Simulation summary

## baddeleyite-type HfO2, Ti(i) defect, charge +3, spin 1/2, about C1 symmetry, nucleus: Hf with 7 O at 1.99 to 2.34 Å and 1 Ti at 2.57 Å, 2.57 Å from the atom with the most spin
HSE06 hybrid DFT results
remark: hardly checked against measurements for such a metal; the isotropic part lacks core polarization
Hf-177 isotropic HFCC: 2.84 MHz
axial hyperfine constant b of hafnium-177 with A∥ = a + 2b: 4.91 MHz